When In2GaAlN4 in Pm (+2% uniaxial strain along [010]) is calculated with HSE06@PBE, the calculated energy gap is 1.67 eV.